| Formula | Symmetry | Method | E_f [eV atom⁻¹] |
|---|---|---|---|
| double perovskite CoCa2TeO6 | - | r2SCAN+U | -2.3 |
| HgGeSe | P2_1/m | r2SCAN+rVV10 | -0.1 |